{"formula": "low-density a-InGaZnO₄ (ρ = 5.24 g/cm³)", "case": "Ga atom (bonded to 4 O; 3.78 Å from the defect) at an O vacancy with one H 3.7 Å away (charge -1; as H on metal; the missing O was bonded to 1 In and 2 Zn; the metals nearest to the vacant site are In at 1.7 Å, Zn at 1.8 Å, Zn at 1.9 Å, Zn at 2.5 Å and Zn at 3.2 Å)", "xc": "LAK on r2SCAN geometries", "remark": "such values missed their lab check; a learned potential made the glass; metals trap two of the electrons, and in HSE06 such forms are almost never as stable as charge +1", "NQCC C_Q for Ga-71 [MHz]": 14.2}
{"formula": "amorphous In-Ga-Zn-O (In:Ga:Zn = 2:3:1)", "case": "Ga atom (bonded to 4 O; 3.37 Å from the defect) at an O vacancy with one H 3.0 Å away (charge -1; as H on metal; the missing O was bonded to 2 Ga and 1 Zn; the metals nearest to the vacant site are Zn at 1.8 Å, In at 2.0 Å, In at 2.5 Å, Ga at 3.3 Å and Ga at 3.5 Å)", "xc": "r2SCAN", "remark": "such values missed their lab check; a learned potential made the glass; metals trap two of the electrons, and in HSE06 such forms are almost never as stable as charge +1; includes a lasting rearrangement of the glass", "NQCC C_Q for Ga-71 [MHz]": 12.9, "EFG tensor asymmetry": 0.65}
{"formula": "amorphous oxide of Ga and Zn in the atomic ratio 5:1", "case": "Ga atom (bonded to 4 O; 3.43 Å from the defect) at interstitial H (charge +1; as a hydroxyl; nearest metals Ga at 2.3 Å, Zn at 2.4 Å, Zn at 2.8 Å, Ga at 3.0 Å and Ga at 3.3 Å)", "xc": "HSE06 on r2SCAN geometries", "remark": "such values missed their lab check; a learned potential made the glass", "NQCC C_Q for Ga-71 [MHz]": 25.0}
{"formula": "amorphous oxide of In and Ga in the atomic ratio 1:1", "case": "Ga atom (with a share of the trapped electrons; neighbours O at 1.85, 1.89 and 1.96 Å; nearest metal In at 2.63 Å; 1.43 Å from the defect) at an O vacancy (charge 0; the missing O was bonded to 1 In and 2 Ga; nearest metals Ga at 1.4 Å, In at 1.9 Å, Ga at 2.2 Å, In at 3.6 Å and Ga at 3.7 Å)", "xc": "r2SCAN", "remark": "such values missed their lab check; a learned potential made the glass", "NQCC C_Q for Ga-71 [MHz]": 23.8, "EFG tensor asymmetry": 0.57}
{"formula": "amorphous oxide of Ga and Zn in the atomic ratio 2:1", "case": "Ga atom (bonded to 4 O; to 5 O without the defect; 2.18 Å from the defect) at an O vacancy (charge +2; the missing O was bonded to 2 Ga and 1 Zn; nearest metals Zn at 1.7 Å, Ga at 2.2 Å, Ga at 2.6 Å, Ga at 3.1 Å and Zn at 3.1 Å)", "xc": "LAK on r2SCAN geometries", "remark": "such values missed their lab check; a learned potential made the glass; includes a lasting rearrangement of the glass", "NQCC C_Q for Ga-71 [MHz]": 14.1}
{"formula": "amorphous oxide of In and Ga in the atomic ratio 1:2", "case": "Ga atom (bonded to 5 O; to 4 O without the defect; 3.71 Å from the defect) at interstitial H (charge +1; as a hydroxyl; nearest metals Ga at 2.6 Å, Ga at 2.6 Å, Ga at 2.7 Å, Ga at 3.1 Å and In at 3.3 Å)", "xc": "LAK on r2SCAN geometries", "remark": "such values missed their lab check; a learned potential made the glass; includes a lasting rearrangement of the glass", "NQCC C_Q for Ga-71 [MHz]": -26.3}
{"formula": "amorphous In-Ga-Zn-O (In:Ga:Zn = 1:4:1)", "case": "Ga atom (bonded to 4 O; 3.05 Å from the defect) at interstitial H (charge +1; as a hydroxyl; nearest metals Ga at 2.4 Å, Ga at 2.4 Å, Ga at 2.8 Å, Zn at 3.0 Å and Ga at 3.1 Å)", "xc": "LAK on r2SCAN geometries", "remark": "such values missed their lab check; a learned potential made the glass", "NQCC C_Q for Ga-71 [MHz]": -11.1}
{"formula": "Ga₂O₃ in the amorphous state", "case": "Ga atom (bonded to 5 O; 3.80 Å from the defect) at interstitial H (charge -1; as H on metal; nearest metals Ga at 1.5 Å, Ga at 2.4 Å, Ga at 3.1 Å, Ga at 3.2 Å and Ga at 3.3 Å)", "xc": "HSE06 on r2SCAN geometries", "remark": "such values missed their lab check; a learned potential made the glass; usually not the lowest form at this charge", "NQCC C_Q for Ga-71 [MHz]": -15.2}